Computed values

Task: estimate the RPBE result for Zn cluster with 6 atoms on Ru(0001) (most stable cluster geometry obtained, surface reaction not included) (remark: the same calculation in r2SCAN+rVV10 missed its lab check; a larger cell may hold a lower, longer shape).
Answer: binding energy per atom against isolated adatoms (positive if bound) 0.06 eV, energy to detach one atom as an isolated adatom 0.21 eV, energy per atom relative to the bulk metal -0.55 eV, binding energy per atom against free atoms (positive if bound) 1.29 eV, energy to split into adsorbed clusters of 4 and 2 atoms 0.35 eV and energy to split into adsorbed clusters of 3 and 3 atoms 0.33 eV

Task: estimate the r²SCAN+rVV10 result for a 2-atom W cluster on TiN(111), with a full layer of F in the places of the next N (lowest form found, unreacted with the surface) (remark: this method missed its lab check; rests on an intact structure that is metastable against reacting with the surface; an idealized termination; the flat form isn't level).
Answer: binding energy per atom against isolated adatoms (positive if bound) 1.92 eV, energy to detach one atom as an isolated adatom 3.85 eV, energy per atom relative to the bulk metal 6.20 eV and binding energy per atom against free atoms (positive if bound) 2.15 eV

Q: What does r²SCAN+rVV10 give for a 6-atom W cluster on bare Si(100), with buckled dimers (p(2×2)) (lowest form found, unreacted with the surface) (remark: this method missed its lab check; may include a change of the surface itself; an atom lies within the surface; rests on an intact structure that is metastable against reacting with the surface)?
A: The binding energy per atom against isolated adatoms (positive if bound) is 0.90 eV.

Q: What does rev-vdW-DF2 give for Sn_2/α-Al2O3(0001) (clean surface) (most stable cluster geometry obtained, surface reaction not included) (remark: the same calculation in r2SCAN+rVV10 missed its lab check)?
A: The binding energy per atom against isolated adatoms (positive if bound) is 0.48 eV and the energy to detach one atom as an isolated adatom is 0.97 eV.

Task: estimate the rev-vdW-DF2 result for the Cu5 cluster on a (101)-oriented α-cristobalite SiO2 substrate with a surface density of 4.9 Si-H/nm² (most stable cluster geometry obtained, surface reaction not included) (remark: the same calculation in r2SCAN+rVV10 missed its lab check; rests on an intact structure that is metastable against reacting with the surface; the program warned about an electronic state; a cluster changed between flat and heaped in this method; the flat form may be barely stable, or a saddle; the flat form isn't level).
Answer: binding energy per atom against isolated adatoms (positive if bound) 1.73 eV, energy to detach one atom as an isolated adatom 2.01 eV, energy per atom relative to the bulk metal 1.70 eV, binding energy per atom against free atoms (positive if bound) 1.90 eV and energy to split into adsorbed clusters of 3 and 2 atoms 2.29 eV

Q: What does r²SCAN+rVV10 give for Ti_3/c-TaN(100) (clean surface, distorted cubic substrate) (most stable cluster geometry obtained, surface reaction not included) (remark: this method missed its lab check; rests on an intact structure that is metastable against reacting with the surface; the slab's magnetism may be an artefact; a soft, vacancy-free slab, unlike the real crystal)?
A: The binding energy per atom against isolated adatoms (positive if bound) is 0.66 eV, the energy to detach one atom as an isolated adatom is 0.90 eV, the energy per atom relative to the bulk metal is 0.76 eV and the binding energy per atom against free atoms (positive if bound) is 4.11 eV.

Task: estimate the rev-vdW-DF2 result for Nb_5 cluster on monolayer WSe2 (most stable cluster geometry obtained, surface reaction not included) (remark: the same calculation in r2SCAN+rVV10 missed its lab check).
Answer: binding energy per atom against isolated adatoms (positive if bound) 2.78 eV, energy to detach one atom as an isolated adatom 4.09 eV, energy per atom relative to the bulk metal 2.57 eV and energy to split into adsorbed clusters of 3 and 2 atoms 4.82 eV

Task: estimate the PBEsol result for a 6-atom Mo cluster on monolayer WS2 (lowest form found, unreacted with the surface) (remark: the same calculation in r2SCAN+rVV10 missed its lab check).
Answer: binding energy per atom against isolated adatoms (positive if bound) 3.03 eV, energy per atom relative to the bulk metal 2.58 eV, binding energy per atom against free atoms (positive if bound) 4.54 eV, energy to split into adsorbed clusters of 4 and 2 atoms 5.37 eV and energy to split into adsorbed clusters of 3 and 3 atoms 6.24 eV